Computed values

zinc vanadium oxide (ZnVO₃) (space group Cmcm), (010)-oriented surface, t_film = 15.2 Å by DFT-r2SCAN => electron affinity (EA) 4.44 eV
lithium calcium yttrium sulfide (Li₂CaY₃S₆) (space group C2/m) by DFT-HSE06 => polycrystalline longitudinal sound velocity 5.757 km/s, transverse sound velocity v_t of the polycrystalline aggregate 3.408 km/s, θ_D from the mean sound velocity 408.2 K
silver thallium chromium chloride (AgTl₂CrCl₆) (space group C2/m), Cd incorporated on the Tl sublattice, substituted fraction x = 1/8 by DFT-r2SCAN => a-axis length 12.10 Å, cell parameter along the b axis 7.106 Å, unit-cell parameter c 7.105 Å, average distance from the impurity site to the 5 nearest atoms 2.673 Å, relative change in mean atomic volume -0.779 %
RbTeS₂ (space group P1) by optB88-vdW => electron effective mass m* 0.81 mₑ
weberite-type Na₂Te₂O₇ by DFT-PBEsol => atomic volume 12.6 Å3/atom
4H-Ag (space group P63/mmc), Sn substituting for Ag (site 1 of 2), 1 in 36 by DFT-HSE06 (remark: doubtful) => substitution energy -0.42 eV
AlB2-type YB₂, Ga incorporated on the B sublattice, substituted fraction x = 1/16 by vdW-DF3-opt1 (remark: doubtful: it includes the strain energy of another functional's geometry) => substitution energy 1.13 eV
zirconium lead oxide (ZrPbO₄) (space group I4₁md) by MACE-MPA-0+D3(BJ) (machine-learned potential) => lowest ω_opt(Γ) (< 0 if imaginary) 55.28 cm-1
intermetallic MnCoPdNi (space group P4₂/mmc), neutral missing Mn atom, 32-atom cell, chemical potentials of the pure elements by PET-OMat-S (machine-learned potential) => energy of formation 1.99 eV
zirconium iridium phosphide (ZrIrP) (space group Pnma) by PET-OMat-S (machine-learned potential) => Hill shear modulus 92.87 GPa, modulus of elasticity (Hill average) 243.1 GPa, Poisson's ratio (Voigt–Reuss–Hill average) 0.309, polycrystalline longitudinal sound velocity 5.477 km/s, transverse sound velocity v_t of the polycrystalline aggregate 2.882 km/s, θ_D from the mean sound velocity 384.3 K
SrInGeH (space group P3m1) by DFT-r2SCAN => a-axis length 4.435 Å, unit-cell parameter c 5.153 Å, mass per unit volume 5.222 g cm⁻³, mean NN distance 2.282 Å, mean separation ⟨d⟩ between germanium and its 3 closest neighbors 2.656 Å
titanium nickel antimonide (TiNiSb) (space group F4̄3m), (110)-oriented surface, t_film = 8.3 Å by DFT-HSE06 (remark: doubtful: it includes the strain energy of another functional's geometry) => γ_surf 1.22 J/m^2
BaAgCuSe2 (space group Cmme) by DD-RSH-CAM => calculated electronic band gap 2.22 eV
intermetallic Sc₃Ni₂Ga (space group P4/mmm), (110)-oriented surface, t_film = 9.0 Å by DFT-HSE06 => vacuum work function 3.54 eV
TiPtS₂Te₂ (space group P1) by optB88-vdW => calculated electronic band gap 0.00 eV
TlGeSbBr6 (space group P312), (11-20) surface, 3.6 Å film by HISS => valence band maximum below the vacuum level 7.21 eV